{"compound": "Ta2NbVC3", "space_group": "Cm, monoclinic", "method": "r2SCAN", "mean distance d_avg of the 4 nearest atoms from the Nb site [angstrom]": 2.181}
{"compound": "TaNbW2Si4C8", "space_group": "Cm", "method": "r2SCAN", "mean distance d_avg of the 4 nearest atoms from the Nb site [angstrom]": 2.064}